Computed values

r2SCAN+rVV10 on rev-vdW-DF2 geometries predicts that an ordered monolayer of the phosphonic acid C12H11O3P (R-PO(OH)2 → RPO3H* + ½ H2, R = biphenyl-4-yl) on bare Ni(111) (3.21 molecules per nm², 1 per cell) (remark: not checked against measurements; uncertain by about 0.2 μB) has a ΔM_spin of the FM slab upon adsorption of 0.1 μB per molecule. BEEF-vdW on rev-vdW-DF2 geometries predicts that an ordered monolayer of the alcohol C10H5F17O (R-OH → RO* + ½ H2, R = 1H,1H,2H,2H-perfluorodecyl) on pristine (0001) facet of Co (2.72 molecules per nm², 1 per cell) (remark: not checked against measurements; uncertain by about 0.2 μB) has a ΔM_spin of the FM slab upon adsorption of 0.1 μB per molecule.